Computed values

| crystal | symmetry | case | functional | result |
|---|---|---|---|---|
| L10 NiCu | P4/mmm, no. 123 | Pd_Ni, substituted fraction x = 1/16 | DFT (PBEsol) | density of states within about 0.4 eV of the Fermi level 1.512 states/eV per atom |
| ordered HfZrMo₀.₂₅W₀.₇₅Ir | P-43m, no. 215 | - | hybrid DFT (HSE06) | volume 17.7 Å³/atom |
| BaAgVTe3 | P21/m | - | WC | density of states within about 0.4 eV of the Fermi level 0.579 states/eV per atom; spin polarisation near the Fermi level 83.43 %; largest spin moment on one atom 2.032 μB |
| ordered Hf₀.₅Zr₀.₂₅Ti₀.₂₅S₂ | P3m1, no. 156 | V_S (q = 0) (site 8 of 8), pure-element reservoirs, 36-atom supercell | SevenNet-l3i5+D3(BJ) (machine-learned potential) | formation energy 3.49 eV |
| hafnium niobium nitride Hf₃NbN₄ | R-3m, no. 166 | (11-20) surface, 4.7 Å thick film | DFT (r2SCAN) | mean distance to the nearest neighbour 2.173 Å; distance between the film's outermost nuclei 3.171 Å; shortest distance between two atoms 2.132 Å |
| In₃Ga₃PAs₅ | Cm, no. 8 | - | DFT (PBEsol) | formation energy -0.23 eV/atom |
| ZrAuCu | P-6m2 | Li substituting for Cu, 1 in 12 | SOGGA11 | density of states within about 0.4 eV of the Fermi level 0.634 states/eV per atom |
| ordered Hg₀.₅Zn₀.₅S₀.₅Se₀.₅ (1 1 0) | P222₁, no. 17 | 8.1 Å thick film | hybrid DFT (HSE06) | ionization energy 6.24 eV |